Computed values

With r2SCAN+rVV10, we obtain for the reaction Hf-O + HCl → Hf-Cl + H-O of one molecule with one Hf-O bond in amorphous-phase HfO2 (at one 1.92 Å bond picked for a low transition state and for a low product, with the attacked Hf bonded to 7 O, and the leaving O to 2 Hf at an angle of 113° to the bond, in the product) (remark: a learned potential made the glass; other bonds change too; the molecule falls apart with no barrier; the attacked bond doesn't fully break) a Bader charge of the attacked Hf of 2.62 e, a Bader charge of the leaving O of -1.30 e, a Bader charge of the molecule's Cl of -0.68 e and a Bader charge of the transferred H of 0.64 e.

Calculations on the reaction Hf-O + H2 → Hf-H + H-O of one molecule with one Hf-O bond in amorphous-phase HfSiO4 (at one 2.06 Å bond picked as typical, with the attacked Hf bonded to 6 O, and the leaving O to 3 Hf at angles of 111° and 115° to the bond, at the transition state) with r2SCAN+rVV10 (remark: a learned potential made the glass; other bonds change too; the attacked bond doesn't fully break) yield a Bader charge of the attacked Hf of 2.66 e, a Bader charge of the leaving O of -1.34 e, a Bader charge of the molecule's attacking H of -0.57 e and a Bader charge of the transferred H of 0.64 e.

With r2SCAN+rVV10, we obtain for the reaction Hf-N + NH3 → Hf-NH2 + H-N of one molecule with one Hf-N bond in amorphous-phase Hf2Si2O5N2 (at one 2.06 Å bond picked for a low transition state, with the attacked Hf bonded to 3 O and 2 N, and the leaving N to 4 Hf at angles of 94°, 103° and 136° to the bond, before the molecule comes) (remark: a learned potential made the glass) a Bader charge of the attacked Hf of 2.48 e and a Bader charge of the leaving N of -1.71 e.